Within r2SCAN, monoclinic La<sub>3</sub>B<sub>2</sub>C<sub>2</sub>N<sub>2</sub> in C2/m, No. 12 (under biaxial strain of +0.5% in the (100) plane) is found to have a first-shell La bond distance (max.) of 2.889 Å and a lattice strain perpendicular to the (100) planes of -0.252 %.
Within HSE06, La3AsS3 in P21/m (-0.8% uniaxial strain along [001]) is found to have a first-shell La bond distance (max.) of 3.153 Å and an average transverse strain of 0.220 %.
orthorhombic LaYO<sub>3</sub> (lanthanum yttrium oxide) in Imma, No. 74 was studied in HSE06, where its first-shell La bond distance (max.) equals 2.460 Å.
orthorhombic La<sub>2</sub>NiSb (lanthanum nickel antimonide) in Pnma, No. 62 (uniaxial strain ∥ [001]: -2%) was studied in r2SCAN, where its first-shell La bond distance (max.) equals 3.008 Å and its average transverse strain equals 0.580 %.
monoclinic La<sub>2</sub>AgAs<sub>2</sub>O in C2/m, No. 12 (uniaxial strain ∥ [001]: +1.6%) was studied in HSE06, where its first-shell La bond distance (max.) equals 2.498 Å and its average transverse strain equals -0.494 %.
Within HSE06, monoclinic Sr<sub>2</sub>LaTaO<sub>6</sub> (strontium lanthanum tantalum oxide) in C2/m, No. 12 (under biaxial strain of -2% in the (001) plane) is found to have a first-shell La bond distance (max.) of 2.392 Å and a lattice strain perpendicular to the (001) planes of 1.998 %.
Within r2SCAN, orthorhombic LaGaAsBi in C222<sub>1</sub>, No. 20 (at 2 gigapascals) is found to have a first-shell La bond distance (max.) of 3.469 Å and a (V − V<sub>0</sub>)/V<sub>0</sub> of -2.896 %.
orthorhombic LaCe<sub>2</sub>In<sub>2</sub> intermetallic in Imm2, No. 44 (uniaxial strain ∥ [100]: -1.6%) was studied in PBEsol, where its first-shell La bond distance (max.) equals 3.856 Å and its average transverse strain equals 0.709 %.
monoclinic La<sub>8</sub>Cu<sub>2</sub>Ag intermetallic in C2/m, No. 12 (under biaxial strain of -2.4% in the (010) plane) was studied in r2SCAN, where its first-shell La bond distance (max.) equals 3.828 Å and its lattice strain perpendicular to the (010) planes equals 2.260 %.
La2CoAg in P21/m (-1.5% uniaxial strain along [010]) was studied in r2SCAN, where its first-shell La bond distance (max.) equals 2.949 Å.
Within r2SCAN, orthorhombic La<sub>4</sub>GeSi<sub>3</sub> in Pmm2, No. 25 is found to have a first-shell La bond distance (max.) of 3.335 Å.
Within r2SCAN, monoclinic La<sub>2</sub>Ni<sub>2</sub>O<sub>5</sub> (lanthanum nickel oxide) in C2/c, No. 15 (at 4 gigapascals) (remark: doubtful: two programs disagree under PBEsol) is found to have a first-shell La bond distance (max.) of 2.927 Å.
orthorhombic LaNi intermetallic in Cmcm, No. 63 (under biaxial strain of +1% in the (001) plane) was studied in r2SCAN, where its first-shell La bond distance (max.) equals 3.280 Å and its lattice strain perpendicular to the (001) planes equals -1.309 %.
La2FeRhGe4 in Amm2 (-0.75% biaxial strain in the (010) plane) was studied in r2SCAN, where its first-shell La bond distance (max.) equals 3.706 Å and its lattice strain perpendicular to the (010) planes equals 0.599 %.
monoclinic La<sub>8</sub>P<sub>4</sub>Se<sub>2</sub>S in C2/m, No. 12 (uniaxial strain ∥ [010]: -0.8%) was studied in r2SCAN, where its first-shell La bond distance (max.) equals 3.044 Å and its average transverse strain equals 0.118 %.
Within r2SCAN, GdFeO3-type LaTiO<sub>3</sub> is found to have a first-shell La bond distance (max.) of 2.725 Å.